First-principles data

K2TeO3 (P-3) by DFT-PBEsol -> calculated band gap 3.45 eV
tetragonal Mg₂Na₂CS (P4mm), (001) plane strained biaxially by -1.5% by DFT-PBEsol -> lattice constant a 4.021 Å, lattice parameter c 6.530 Å, ρ_calc 2.180 g/cc, average nearest-neighbor distance 2.441 Å, minimum distance from Na to its nearest neighbors 2.664 Å, first-shell Na bond distance (max.) 3.201 Å